Within r2SCAN, a (100)-oriented ZnZr2 surface (I4/mmm) (8.2 Å thick film) is found to have a density of states within about 0.2 eV of the Fermi energy of 1.057 states/eV per atom.

The (110) surface of B2 MgLa (Pm-3m) (16.8 Å film) was studied in PBE, where its density of states within about 0.2 eV of the Fermi energy equals 1.111 states/eV per atom.

Within PBEsol, a two-dimensional (2D) nanosheet of indium(II) sulfide is found to have an a of 3.842 Å, an avg. NN distance rNN of 2.517 Å, a vertical distance between the top and bottom atoms of 5.157 Å and a mean interatomic distance between indium and its 4 nearest neighbouring atoms of 2.582 Å.

Within HSE06@PBE, a (10-10)-oriented ordered KCl0.5Br0.5 surface (R-3m) (6.4 Å thick film) is found to have a calculated energy gap of 4.68 eV.

a (110)-oriented molybdenum surface (4.5 Å thick film) was studied in spline MEAM (force field), where its γ_surf equals 2.56 J/m². Experiment gives Mo (Im-3m) a mean surface energy of 1.96 J/m² (solid at melting point).

Within PBEsol, a (110)-oriented chalcopyrite cadmium germanium diarsenide surface (6.3 Å thick film) is found to have an E_vac − E_CBM of 4.78 eV.

Within r2SCAN, Ru (Fm-3m) is found to have a density of states within about 0.4 eV of the Fermi energy of 1.030 states/eV per atom.

Within PET-MAD-S 1.6 (machine-learned potential), the (001) surface of HfTa2Si6 (C222) (6.6 Å film) is found to have a γ_surf of 2.30 J/m².

Se_Cl in calcium dichloride (R-3m) (1 in every 32 substituted) was studied in PBE+D3(BJ), where its net spin magnetization integrated over the cell equals 1 Bohr magnetons and its largest single-site spin moment (m_max) equals 0.607 Bohr magnetons.

Within PBE, V_Al^0 in AlNi2O6Sb (R3) (40-site supercell, all Δμ = 0 relative to the elemental phases) (remark: doubtful) is found to have a formation energy of 7.73 eV.

a (100)-oriented theta-aluminum(III) oxide surface (22.7 Å thick film) was studied in HSE06@PBE, where its E_vac − E_CBM equals 1.80 eV. As measured, Al2O3 (phase not stated) has an electron affinity of 1.92 eV.

Within PBEsol, Si_Tc^0 in Si2Tc2Th (I4/mmm) (25-atom supercell, +1.6% in-plane biaxial strain, (001)-oriented in the ordered crystal's frame) is found to have a mean outward displacement of first-shell atoms from the defect site of 0.093 Å and a maximum host-atom displacement Δr_max of 0.116 Å.

A two-dimensional (2D) nanosheet of Ge2Sb2Se5 (P-3m1) (2 ML) was studied in rev-vdW-DF2, where its avg. NN distance rNN equals 2.808 Å, its vertical distance between the top and bottom atoms equals 29.44 Å and its mean layer spacing equals 16.05 Å.

Within PBEsol, a neutral F interstitial in Mg2SiGeO6 (Cm) (30-atom cell) is found to have a maximum host-atom displacement Δr_max of 1.179 Å.

Within PBEsol, a (010)-oriented AuPdSn8 surface (C222) (11.7 Å thick film) is found to have a density of states within about 0.2 eV of the Fermi energy of 0.452 states/eV per atom.

Within r2SCAN, Al substituting for Sn in rock-salt SnP (Fm-3m) (1 in 16) is found to have a density of states within about 0.4 eV of the Fermi energy of 0.300 states/eV per atom.